Q: What does r2SCAN give for TiHO (Pmmn)?
A: The width of the transparency window above the lowest plasmon is 0.00 eV, the width of the spectral range with hyperbolic behavior is 0.86 eV, the C*ab is 32, the L* value is 73, the redness (a*) is -1 and the CIELAB b* is 32.

Q: What does PBEsol give for Mg2Al (P-62m)?
A: The magnetization M is 0.00 μB/atom.

Task: estimate the r²SCAN+D4 result for Li4SeBr2 (R3m).
Answer: ρ 3.02 g/cm3 and E_hull (compound itself excluded from the hull) 56 meV/atom

Task: estimate the r²SCAN+rVV10 result for a (1 1 0)-oriented surface of rock-salt PbTe (Fm3̄m).
Answer: surface formation energy 0.44 J m-2

Q: What does r2SCAN give for L21 Cu₂InLu?
A: The lowest principal value of ρe-ph at 300 K from the r2SCAN functional is 14.04 micro-ohm cm, the ratio of the largest to the smallest principal resistivity calculated with r2SCAN is 1, the r2SCAN electron-phonon resistivity at 77 K in the Ziman approximation is 2.78 micro-ohm cm, the temperature coefficient of resistivity (TCR) due to electron-phonon scattering at 300 K, calculated with r2SCAN is 0.347 % per K, the r2SCAN Drude scattering time τ at 300 K is 12.3 fs and the plasma energy ħω_p (r2SCAN) is 5.32 eV.

Q: What does PBEsol give for tetragonal Ir₂RaSi₂ (I4/mmm)?
A: The magnetization M is 0.00 μB/atom.

Task: estimate the r2SCAN result for trigonal Li₂ReRh₃Ru₂ (P3m1).
Answer: calculated VBM–CBM gap 0.00 eV

Q: What does a learned potential, at 300 K with vibrations, on a structure that the potential relaxed and DFT didn't give for orthorhombic Mg₂PdPrZn₂ (Amm2)?
A: The MLIP atomic volume at 300 K with phonon contributions is 19.92 Å³/atom.

Q: What does r2SCAN give for tetragonal BClLi₄N₂ (P4/mmm)?
A: The magnetization M is 0.00 μB/atom.

Q: What does r²SCAN+rVV10 give for orthorhombic AgBiLiNa (Pbam)?
A: The average volume per atom is 30.1 Å³/atom.

Task: estimate the r2SCAN result for RbGeSiH (P3m1).
Answer: calculated VBM–CBM gap 1.71 eV

Task: estimate the G0W0 with the Bethe-Salpeter equation (from r²SCAN) result for CsGaSe2-mC16 (C2/c).
Answer: calculated optical gap E_opt from G_0W_0 plus the Bethe-Salpeter equation 3.57 eV, energy of the lowest-lying direct excitonic state at the G₀W₀+BSE level 3.60 eV and calculated exciton binding energy Eb accounted for in the optical band gap 0.78 eV

Task: estimate the r2SCAN result for tetragonal KN₂Nb (I4̄2d).
Answer: ρ 3.63 g/cm3, E_hull (compound itself excluded from the hull) 7 meV/atom and cohesion energy 5.21 eV/atom

Task: estimate the DD-r²SCANH with spin-orbit coupling result for rhombohedral Li₂O₆TeTi (R3).
Answer: DD-r²SCANH direct–fundamental gap difference Eg,dir − Eg 0.42 eV

Q: What does r2SCAN give for orthorhombic Al₂CaY₂ (Cmmm)?
A: The magnetization M is 0.00 μB/atom.

Q: What does r2SCAN give for orthorhombic IrO₄Rh (Pmn2₁)?
A: The formation enthalpy is -0.97 eV/atom.